crystal	symmetry	method	net magnetic moment μ [μ_B/atom]
AlVMo2O6	R32	r2SCAN+U	0.0
CoIrBe2	Fm-3m	DFT (r2SCAN)	0.0
Li2MgZr2Cd	P3m1	DFT (r2SCAN)	0.0
NbCoBe4	P6/mmm	DFT (r2SCAN)	0.2
NbFe4Al8	I4/mmm	DFT (r2SCAN)	0.5
Cs2K2OsO4	C2/m	DFT (r2SCAN)	0.0
Cd3ZnTe2Se2	P21	DFT (r2SCAN)	0.0
Be11C4N2	P-4m2	DFT (r2SCAN)	0.0